Simulation summary

Y4BeI5 (space group C2/m) by DFT-r2SCAN => compression modulus 25 GPa
NdPdAs (space group P6_3/mmc) by DFT-r2SCAN => compression modulus 105 GPa
Pr11Ni4In9 (space group Cmmm) by r2SCAN+rVV10 => compression modulus 63 GPa
BiSc2O2 (space group I4/mmm) by DFT-r2SCAN => compression modulus 86 GPa